compound; symmetry; system; functional; remark; defect formation energy [eV]
Mg₂Cd₂HgTe₅; C2, no. 5; neutral Hg_Cd center, 30-atom supercell, elemental reference states; DFT-LDA; doubtful: it includes the strain energy of another functional's geometry; 0.5
Sc₂In₃Ga₃N₈; P3m1, no. 156; neutral Vac_In center (site 1 of 3), 48-atom supercell, elemental reference states; hybrid DFT (HSE06); -; 6.5
Zr₃InCN; P3̄m1, no. 164; neutral Vac_N center, 36-atom supercell, elemental reference states; r²SCAN+D3(BJ)-ATM; -; 3.8
Mg2Zn2STe3; Pm; neutral Mg vacancy (next to 4 Te), 32-atom cell, from the pure elements; DFT (r2SCAN); -; 3.7
Pt₁₂AgZn₃; P4/mmm, no. 123; neutral Vac_Zn center (site 2 of 2), 32-atom supercell, elemental reference states; DFT (PBEsol); -; 2.2
Ta₂VC₂Si; I4mm, no. 107; neutral Va_Ta center (5-fold site), 30-atom supercell, elemental reference states; hybrid DFT (HSE06); doubtful: it includes the strain energy of another functional's geometry; 5.2
Mo2VSnS8; P3m1; neutral Mo vacancy (site 2 of 2), 36-atom cell, from the pure elements; PET-OMat-S (machine-learned potential); doubtful: it includes the strain energy of another functional's geometry; 5.9
TiMoSi₂C₄; P3m1, no. 156; neutral C_Si center (site 2 of 2), 32-atom supercell, elemental reference states; DFT-LDA; doubtful: it includes the strain energy of another functional's geometry; 4.4
Rh3PtTe8; C2/m; neutral Rh vacancy (site 1 of 2), 36-atom cell, from the pure elements; r²SCAN+SOC; doubtful: it includes the strain energy of another functional's geometry; 2.0
Sc4GaC2Bi; P-6m2; neutral Bi vacancy, 32-atom cell, from the pure elements; MS-B86bl; doubtful: it includes the strain energy of another functional's geometry; 1.3
Ba₂CaBiO₆; R3̄, no. 148; neutral Vac_Ba center, 30-atom supercell, elemental reference states; hybrid DFT (HSE06); doubtful: it includes the strain energy of another functional's geometry; 11.2
Ba₂HgSb₂; Cmc2₁, no. 36; neutral Vac_Hg center, 30-atom supercell, elemental reference states; DFT (PBEsol); doubtful; 1.7